We ran rev-vdW-DF2 on the band of the bend of GeH bonded to three Ge (2 modes per cell) at the reacting site after the step GeH4(g) → GeH3* + H* (at the two atoms of one dimer (bare Ge and bare Ge)) on clean Ge(001)-2×1 (2.6 nm² cell) (remark: the product may have lower forms) and found that its intensity-weighted band center in the harmonic approximation is 523 1/cm.
When an F atom (bonded to 3 La of the surface; F-surface La 2.51 to 2.62 Å; one of 2 alike) of reacted hexafluorobutadiene (split into 3 × F (on La) and C4F3 (on La and O)) on hexagonal La2O3 with a bare (0001) surface (coverage 0.83 per nm²) is calculated with r2SCAN ΔSCF on r2SCAN+rVV10 geometries (remark: not checked against measurements; other products may be lower; a little less sure, as it converged slowly), the core-level F 1s binding-energy shift (relative to F bonded to C in gaseous C4F6, a weighted mean over 6 such atoms) is -6.11 eV and the final-state (screening) part of the F 1s shift (relative to F bonded to C in gaseous C4F6, a weighted mean over 6 such atoms) is -2.08 eV.
We ran HSE06 on r2SCAN+rVV10 geometries on layered hexagonal (held flat) AlN with Mg on 12.5% of the cation sites and Zr on 12.5% of the cation sites, with the dopants filling whole columns along c (stress-free, Al36Mg6Zr6N48 cell) (remark: not checked against measurements) and found that its valence band offset relative to the wurtzite phase (anion-aligned) is 1.05 eV and its ΔE_c relative to wurtzite (anion-aligned) is -0.34 eV.
We ran harmonic transition-state theory on rev-vdW-DF2 on the reaction Ir(acac)3* → Ir(CH3C(O)CC(CH3)O)(acac)2* + H* on Ir(211) precovered with 5.5 O per nm² (1.82 nm² cell, acac: acetylacetonate) (remark: this method missed its lab check on clean surfaces' barriers; the layer rearranges into a higher form than its reference, and a lower one may exist; the search may have missed a lower arrangement of the layer; any barrier to entering the layer is left out; may be too fast, as any rise to the separated fragments isn't counted) and found that its log₁₀ of the reaction probability per gas-surface collision at 300 °C, without blocking by the layer is -0.1.
When La on Zn's site in MgZnSe2 (P-4m2) (an ordered alloy, in the growth that favours it most, with chemical potentials relative to the elements of -3.4 eV for La and -0.01 eV for Zn) is calculated with r2SCAN+rVV10 with HSE06 band edges (remark: not converged with the cell's size; not checked against measurements), the formation energy in the +1 charge state with the Fermi level at the valence band maximum is -0.16 eV, the formation energy in the -1 charge state with the Fermi level at the valence band maximum is 5.81 eV and the defect formation energy with E_F halfway between the VBM and CBM is 1.31 eV.
When the reaction Ti(N(CH3)2)4* → Ti(CH3NCH2)(N(CH3)2)3* + H* on Si-terminated C54-TiSi2(111) precovered with 8.8 Si per nm² (1.82 nm² cell) is calculated with harmonic transition-state theory on RPBE//rev-vdW-DF2 (remark: the search may have missed a lower arrangement of the layer; may be too fast, as any rise to the separated fragments isn't counted), the log₁₀ of the surface reaction probability per collision from the gas phase at 300 °C is -19.7.
When Al_Zn defect near the interface between amorphous Al2O3 and the amorphous InGaZn4O7 beneath it (1.5 Å into the amorphous InGaZn4O7 from interface 2, at a site bonded to 4 O) is calculated with hybrid DFT (HSE06) (remark: one site in one model), the total spin moment in charge state +1 is 0.00 μ_B, the distance from the Al atom to its nearest bonded neighbor, O, in the +1 charge state is 1.757 Å and the q_IAO(Al), charge state +1 is 1.29 e.
When perovskite-type SrTiO3 in which barium replaces 6 of the strontium atoms and zirconium replaces 6 of the titanium atoms in 8 formula units (one quasi-random cell, stress-free, space group Cm, pseudocubic axes a ≤ b ≤ c) is calculated with DFT (LDA) (remark: the same calculation in r2SCAN+rVV10 missed its lab check; the cell is polar, so this may be a frozen ferroelectric's response; omits the quantum motion that keeps real SrTiO3 non-polar), the ω_soft (E ∥ a) is 120 1/cm, the wavenumber of the soft transverse optical phonon polarised along b is 120 1/cm, the c-axis soft-mode frequency is 68 1/cm, the ratio of the soft-mode dielectric strength to the ionic permittivity along a is 0.14, the fractional soft-mode contribution to ε_ion along b is 0.14 and the fractional soft-mode contribution to ε_ion along c is 0.17.